Task: estimate the HSE06 result for Zn₃IrTa₄ in Pmmm.
Answer: density of states within about 0.2 eV of the Fermi level 0.345 states/eV per atom

Q: What does PBEsol give for Sc₄GaC₂Pb in P6̄m2?
A: The density of states within about 0.2 eV of the Fermi level is 0.362 states/eV per atom, the shear modulus (Hill average) is 63.86 GPa, the Young's modulus (Hill average) is 156.4 GPa, the elastic constant C11 is 198.7 GPa, the elastic constant C12 is 61.33 GPa and the elastic constant C13 is 37.32 GPa.

Task: estimate the r²SCAN+rVV10 result for SnNbS₃Se in Pm.
Answer: density of states within about 0.2 eV of the Fermi level 0.418 states/eV per atom

Q: What does PBEsol+SOC give for MnCo2Sn in Fm-3m?
A: The density of states within about 0.2 eV of the Fermi level is 0.317 states/eV per atom, the largest spin moment on one atom is 3.130 μB and the largest orbital moment on one atom, in size is 0.034 μB.
In experiments on it, the ordered moment is 3.6 μB (L2_1, for Mn).

Task: estimate the r²SCAN result for MoZr₄HfSi₄ in P4/m.
Answer: density of states within about 0.2 eV of the Fermi level 0.461 states/eV per atom

Task: estimate the LDA result for BiInCu₂ in Pmm2.
Answer: density of states within about 0.2 eV of the Fermi level 0.358 states/eV per atom and mean Fermi velocity 9.480 10⁵ m/s

Task: estimate the SOGGA result for Pb₂ZnFeO₆ in R3 (+3% uniaxial strain parallel to [0001]).
Answer: density of states within about 0.2 eV of the Fermi level 0.244 states/eV per atom, spin polarisation near the Fermi level -26.87 % and largest spin moment on one atom 1.931 μB

Q: What does vdW-DF3-opt2 give for V₂TaSi₆ in C222?
A: The density of states within about 0.2 eV of the Fermi level is 0.493 states/eV per atom.

Task: estimate the PBEsol result for Al₃AuTi₄ in P4/mmm (with the lattice vectors of Ti₄AuIn₃).
Answer: density of states within about 0.2 eV of the Fermi level 1.049 states/eV per atom

Task: estimate the PBEsol result for Ni₄Co₅Ir in P3m1 (2.5 GPa).
Answer: density of states within about 0.2 eV of the Fermi level 1.155 states/eV per atom, spin polarisation near the Fermi level -48.96 % and largest spin moment on one atom 1.686 μB

Q: What does r²SCAN-L give for RhCaSe₃ in Cmcm (biaxially strained by -1% in the (001) plane)?
A: The density of states within about 0.2 eV of the Fermi level is 0.514 states/eV per atom.

Task: estimate the AM05 result for ZrCu in Pm3̄m.
Answer: density of states within about 0.2 eV of the Fermi level 1.363 states/eV per atom and mean Fermi velocity 3.043 10⁵ m/s

Task: estimate the PBEsol+SOC result for Fe₂SrSe₆ in P3̄1m (1 GPa) (remark: doubtful: the cells may differ in a second way, such as a distortion that only some of them made, so their differences needn't come from the stated change).
Answer: density of states within about 0.2 eV of the Fermi level 0.756 states/eV per atom, largest spin moment on one atom 1.478 μB and largest orbital moment on one atom, in size 0.085 μB

Task: estimate the HISS+SOC result for Cr3B4 in Immm.
Answer: density of states within about 0.2 eV of the Fermi level 0.299 states/eV per atom

Task: estimate the WC result for beta′-RuTa.
Answer: density of states within about 0.2 eV of the Fermi level 1.007 states/eV per atom and mean Fermi velocity 4.873 10⁵ m/s

Q: What does optB86b-vdW give for Fe3Sn in Pm-3n?
A: The density of states within about 0.2 eV of the Fermi level is 0.749 states/eV per atom, the spin polarisation near the Fermi level is -32.83 % and the largest spin moment on one atom is 2.484 μB.
In experiments on Fe3Sn (D0_19, P63/mmc), the ordered moment is 2.27 μB (for Fe, 77 K).

Q: What does MS-B86bl give for PbHgDy in F4̄3m?
A: The density of states within about 0.2 eV of the Fermi level is 2.865 states/eV per atom, the mean Fermi velocity is 1.013 10⁵ m/s, the spin polarisation near the Fermi level is -83.99 % and the largest spin moment on one atom is 4.384 μB.

Task: estimate the r²SCAN result for IrNi₅ in P4/mmm.
Answer: density of states within about 0.2 eV of the Fermi level 1.315 states/eV per atom, spin polarisation near the Fermi level -57.41 % and largest spin moment on one atom 0.778 μB

Q: What does vdW-DF-cx give for Ti₂MgC in R3̄m (+5.4% [112̄0]/[0001] shear strain)?
A: The density of states within about 0.2 eV of the Fermi level is 0.472 states/eV per atom and the mean Fermi velocity is 2.922 10⁵ m/s.

Q: What does LDA give for Ag₇Zn in Fm3̄m?
A: The density of states within about 0.2 eV of the Fermi level is 0.287 states/eV per atom.

Task: estimate the revTPSS result for NbHf₂Se₂Te₄ in P3m1.
Answer: density of states within about 0.2 eV of the Fermi level 0.402 states/eV per atom

Task: estimate the mBEEF result for Fe2Si in P-62m.
Answer: density of states within about 0.2 eV of the Fermi level 0.408 states/eV per atom, spin polarisation near the Fermi level -62.11 % and largest spin moment on one atom 2.492 μB

Task: estimate the HSE06 result for SbB₂NAs₂ in Imm2.
Answer: density of states within about 0.2 eV of the Fermi level 0.163 states/eV per atom

Task: estimate the mBEEF result for RhFeReGe in F4̄3m.
Answer: density of states within about 0.2 eV of the Fermi level 0.831 states/eV per atom, mean Fermi velocity 2.686 10⁵ m/s, spin polarisation near the Fermi level 39.82 % and largest spin moment on one atom 2.056 μB

Q: What does HSE06 give for Al₅Co₂Ta in I4/mmm (1.5 GPa)?
A: The density of states within about 0.2 eV of the Fermi level is 0.101 states/eV per atom.

Q: What does PBEsol give for Rh₂Re₂Ba₂As₃P in C2 (4.5 GPa)?
A: The density of states within about 0.2 eV of the Fermi level is 0.383 states/eV per atom.

Task: estimate the LDA result for Ga₂TeS in P4/mmm (with the lattice vectors of Al₂TeS).
Answer: density of states within about 0.2 eV of the Fermi level 0.345 states/eV per atom and mean Fermi velocity 8.734 10⁵ m/s

Task: estimate the MS2 result for MoTaCr₂C₄ in Pmm2 (-0.75% uniaxial strain parallel to [010]).
Answer: density of states within about 0.2 eV of the Fermi level 0.479 states/eV per atom

Q: What does LDA give for GaCoU in P6̄2m (biaxially strained by +2.4% in the (0001) plane)?
A: The density of states within about 0.2 eV of the Fermi level is 1.583 states/eV per atom, the spin polarisation near the Fermi level is 54.15 % and the largest spin moment on one atom is 1.011 μB.

Q: What does HSE06 give for CoNi3SiGe in P-6m2?
A: The density of states within about 0.2 eV of the Fermi level is 0.364 states/eV per atom.

Task: estimate the PBEsol result for CSn₄ in I4₁/amd (remark: doubtful).
Answer: density of states within about 0.2 eV of the Fermi level 0.342 states/eV per atom

Q: What does optB88-vdW give for AlZnNi₄Zr₂ in P3̄m1?
A: The density of states within about 0.2 eV of the Fermi level is 0.701 states/eV per atom.